Computed values

Cd3Se2Te in Fdd2, orthorhombic, (010) surface, 13.2 Å film by bond-order (force field) → surface energy 0.7 J/m²
In5P4As in R-3m, rhombohedral, (11-20) surface, 3.9 Å film by DFT-LDA (remark: doubtful: it includes the strain energy of another functional's geometry) → surface energy 0.7 J/m²
MgCdZnS3 in Imm2, orthorhombic, (100) surface, 7.9 Å film by DFT-LDA (remark: doubtful: it includes the strain energy of another functional's geometry) → surface energy 0.7 J/m²
ZrTiGe in I4/mmm, (001) surface, 22.3 Å film by BEEF-vdW (remark: doubtful: it includes the strain energy of another functional's geometry) → surface energy 1.7 J/m²
NiAg2Cu4 in I4mm, (100) surface, 4.1 Å film by DFT (PBEsol) (remark: doubtful: the cells may differ in a second way, such as a distortion that only some of them made, so their differences needn't come from the stated change) → surface energy 1.8 J/m²
TiVC2 in P63/mmc, hexagonal, (11-20) surface, 7.4 Å film by DFT (PBEsol) → surface energy 3.4 J/m²
TiPtSi2 in Pmn21, orthorhombic, (010) surface, 16.7 Å film by HSE06 hybrid DFT (remark: doubtful: it includes the strain energy of another functional's geometry) → surface energy 1.6 J/m²
PbSn2Te3 in Immm, orthorhombic, (010) surface, 15.9 Å film by HISS+SOC (remark: doubtful: it includes the strain energy of another functional's geometry) → surface energy 0.2 J/m²
TiNbWAl in F-43m, cubic, (110) surface, 4.5 Å film by DFT-LDA (remark: doubtful: it includes the strain energy of another functional's geometry) → surface energy 2.6 J/m²
TaPt2 in Pnma, (001) surface, 17.0 Å film by DFT (PBEsol) → surface energy 2.4 J/m²
InGa2Al2Sb5 in Cm, monoclinic, (010) surface, 6.6 Å film by HSE06 hybrid DFT → surface energy 0.6 J/m²
Pb5S3Te2 in R-3m, rhombohedral, (010) surface, 8.7 Å film by HISS (remark: doubtful: it includes the strain energy of another functional's geometry) → surface energy 0.2 J/m²
MgZrPdCu in F-43m, cubic, (110) surface, 6.8 Å film by DFT-LDA (remark: doubtful: it includes the strain energy of another functional's geometry) → surface energy 1.6 J/m²
PdSn in P63/mmc, hexagonal, (11-20) surface, 6.1 Å film by DFT (PBEsol) → surface energy 1.1 J/m²
Ir2Co in C2/m, monoclinic, (100) surface, 18.6 Å film by HSE06 hybrid DFT (remark: doubtful: it includes the strain energy of another functional's geometry) → surface energy 2.8 J/m²
UFe2Si2 in I4/mmm, tetragonal, (100) surface, 7.8 Å film by vdW-DF-cx+SOC (remark: doubtful: it includes the strain energy of another functional's geometry) → surface energy 2.7 J/m²
MgLaNO in Pca21, orthorhombic, (100) surface, 11.4 Å film by r2SCAN meta-GGA → surface energy 0.9 J/m²
InNiO3 in R3c, rhombohedral, (11-20) surface, 10.4 Å film by HISS (remark: doubtful: it includes the strain energy of another functional's geometry) → surface energy 1.0 J/m²
LaCo2Ga5 in Immm, orthorhombic, (100) surface, 9.9 Å film by DFT-LDA (remark: doubtful: it includes the strain energy of another functional's geometry) → surface energy 1.5 J/m²
Ca2ScO3 in Immm, orthorhombic, (001) surface, 9.9 Å film by MS0 (remark: doubtful: it includes the strain energy of another functional's geometry) → surface energy 0.6 J/m²
MnP-type WP in Pnma, (110) surface, 8.4 Å film by rev-vdW-DF2 (remark: doubtful: it includes the strain energy of another functional's geometry) → surface energy 2.6 J/m²
Sc3GaO in Cmcm, orthorhombic, (110) surface, 9.5 Å film by SevenNet-l3i5 (machine-learned potential) → surface energy 0.8 J/m²
Fe5Co3Pt2 in P4/mmm, tetragonal, (101) surface, 10.8 Å film by r2SCAN meta-GGA → surface energy 2.5 J/m²
Hf4NiGe in I422, tetragonal, (100) surface, 12.9 Å film by optB86b-vdW (remark: doubtful: it includes the strain energy of another functional's geometry) → surface energy 2.4 J/m²
Ti3Cu2Al4 in C2/m, monoclinic, (010) surface, 4.2 Å film by AM05 (remark: doubtful: it includes the strain energy of another functional's geometry) → surface energy 1.9 J/m²
Ir3Sn4 in R-3m, rhombohedral, (10-11) surface, 10.7 Å film by optPBE-vdW (remark: doubtful: it includes the strain energy of another functional's geometry) → surface energy 1.1 J/m²
Sc2V3O8 in C2/m, monoclinic, (100) surface, 14.9 Å film by HSE06 hybrid DFT (remark: doubtful: it includes the strain energy of another functional's geometry) → surface energy 1.7 J/m²
Cu2Zn3 in Fdd2, (100) surface, 4.3 Å film by DFT (PBEsol) → surface energy 1.1 J/m²
Mg3PtGa3Ge2 in P-62m, hexagonal, (10-10) surface, 17.5 Å film by r2SCAN meta-GGA → surface energy 0.8 J/m²
La3Pt2Ge4 in C2/m, (010) surface, 4.3 Å film by HSE06 hybrid DFT (remark: doubtful: it includes the strain energy of another functional's geometry) → surface energy 1.2 J/m²
NbRu3 in P63/mmc, (0001) surface, 4.3 Å film by r2SCAN meta-GGA → surface energy 2.3 J/m²
Ba2Zn2Al in C2/m, monoclinic, (010) surface, 4.9 Å film by r2SCAN meta-GGA → surface energy 0.5 J/m²